Compound	Symmetry	System	Theory	Remark	Result
MgRhSb	F-43m, no. 216	-	r2SCAN-L	doubtful: it includes the strain energy of another functional's geometry	enthalpy of formation -0.5 eV atom⁻¹
Ge9Sn	Cm, no. 8	In substituting for Ge (In_Ge) (site 4 of 5), 1 in 27	GFN1-xTB (tight binding)	-	electronic DOS in a window of about ±0.4 eV centered on the Fermi energy 0.170 states/eV per atom
CsFe2Se3	Cmcm, no. 63	(110) surface plane, 14.8 Å film	PBEsol	-	specific surface energy 0.1 J/m2
MoTa3	P21/m, no. 11	(001) surface plane, 11.0 Å film	PBEsol	-	specific surface energy 3.0 J/m2